## HCl on Si0.5Ge0.5(100)-(2×1):H, one H on every dimer atom, coverage 0.82 per nm², intact
r2SCAN+rVV10 results
remark: one random arrangement of the alloy
closest nonbonded H···H contact between adsorbate and surface: 1.85 Å
largest change in chlorine-hydrogen bond length on adsorption: 0.012 Å

## GaN, zinc at the gallium position, in its lowest form at each charge
r2SCAN results
remark: not checked against measurements
P_min (q = -1, E_F at VBM), lowest principal value of the elastic dipole tensor P_ij (P > 0 for expansion): 1.0 eV
middle eigenvalue of the elastic dipole tensor, charge state -1, E_F at the valence band maximum (positive for lattice expansion): 1.0 eV
largest principal elastic dipole component, q = -1, Fermi level referenced to and set at the VBM (positive sign for lattice dilation): 4.0 eV

## gaseous Zr(NMe2)2(OH)2⁺, doublet, cation of: bis(dimethylamido)dihydroxozirconium
ωB97X-D3(BJ) results
max Hirshfeld ρ_spin (one NMe2 ligand): 0.87
Hirshfeld spin per OH ligand: 0.00

## corundum (Al2O3), oxygen self-interstitial complexed with carbon at the aluminum position, charge +2, spin 1/2, about C1 symmetry, nucleus: O with 1 O at 1.40 Å and 3 Al at 1.93 to 2.09 Å, 3.22 Å from the atom with the most spin
r2SCAN on HSE06 geometries results
oxygen-17 quadrupole coupling constant (QCC): -18.1 MHz
integrated spin magnetization in the atom's Voronoi volume: 0.031 electrons

## Si28B6P4O75 model of BPSG with three B and two P for every 14 Si, reaction P=O + NH3 → P(NH2)-OH of one molecule with one P=O bond, at one 1.45 Å bond picked as typical, with the attacked P bonded to O at 1.45, O at 1.56, O at 1.56 and O at 1.58 Å, and the double bond's O to 1 P
rev-vdW-DF2 on r2SCAN+rVV10 geometries results
remark: not checked against measurements; the glass is a bond-switching model; other bonds change too
energy of the molecular precursor state relative to the gas-phase molecule plus the empty glass: 0.14 eV

## gaseous TaOI2, name: diiodooxotantalum
ωB97M-V//ωB97X-D3(BJ) results
remark: not checked against measurements; spin-contaminated; probably a little low, as the bonds to iodine come out too short
vertical EA: 2.00 eV

## Si–N bond cleavage in the silicon nitride cluster model Si(NH2)2(OH)-NHSiH3 by F⁻ with NH4⁺ in aqueous solution, 3 further explicit waters, etchant at 1 mol/L, its parts already together, associative path
r2SCAN-D4/SMD//B3LYP-D4 results
remark: this method missed its lab check; in ωB97M-V/SMD it lies below a neighboring minimum, so is no barrier from that side
ΔG‡(TS2, H transfer) measured from the separated reactants at 25 °C: 13.2 kJ/mol
ΔG(TS3, H transfer) vs. separated reactants at 25 °C: -14.6 kJ/mol

## Ru(0001)/NiSi(010) junction between hcp Ru and MnP-type NiSi, listed from the bottom up, matched at 13:3 surface cells, strained by up to 2.8%, each crystal's close-packed rows turned from the last one's by 3°
LAK + Landauer transport results
remark: the same calculation in r2SCAN missed its lab check on sharp joins of pure metals; an idealized interface; a lower structure may exist
resistance–area product (RA): 1.73 fΩ m²
mean probability of electron backscattering into the lower Ru for incidence from that side: 79.9 %
⟨R⟩ from the top NiSi side: 37.5 %
Landauer conductance per unit cross-sectional area: 0.3398 ×10¹⁵ S/m²

## the gas-phase dissociative electron attachment e⁻ + TeO → Te⁻ + O
r2SCAN-D4//ωB97X-D3(BJ) results
remark: not checked against measurements
minimum energy thermochemically required for the reaction at 0 K: 2.03 eV

## interstitial C at the metastable form of the coincidence interface of Al3Sc(111) with N-terminated wurtzite AlN(000-1), one solute atom per 1.16 nm², matched at 4:13 surface cells, rotated by 13.9°, AlN strained by 3.2% and 3.2%
PBEsol results
remark: the same calculation in r2SCAN missed its lab check; an idealized interface, with no sites tried inside the AlN; the clean interface may be only metastable; the conductor would break within itself first; the fracture surfaces are metastable
Δ(2γ_int) per solute atom in the Rice-Wang model, solute on the Al3Sc fracture surface (negative = embrittling): 0.08 eV

## β-Ga2O3 (C2/m), P on O's site, in its lowest form at each charge
r2SCAN results
remark: not checked against measurements
Ω_rel for q = +1 with E_F at the valence-band maximum: 15.6 Å³
defect relaxation volume in charge state +1 at E_F = E_CBM: 22.8 Å³
rate of change of the formation energy with equibiaxial tensile strain in (001), charge +1, Fermi level at the top of the valence band: -384 meV/%
rate of change of formation energy with axial tensile strain, stress applied along [100] only, charge +1, electron chemical potential at the valence band maximum: -123 meV/%

## amorphous Ga-Zn mixed oxide with a molar Ga-to-Zn ratio of 1:1, Zn atom (bonded to 4 O; 3.46 Å from the defect) at an O vacancy holding one H (charge -1; as H on metal; the missing O was bonded to 2 Ga and 1 Zn; nearest metals Ga at 1.9 Å, Zn at 1.9 Å, Ga at 2.4 Å, Zn at 3.2 Å and Ga at 3.3 Å)
r2SCAN results
remark: such values missed their lab check; a learned potential made the glass; metals trap two of the electrons, and in HSE06 such forms are almost never as stable as charge +1
C_Q(⁶⁷Zn): -13.9 MHz
asymmetry parameter η of the electric field gradient tensor: 0.70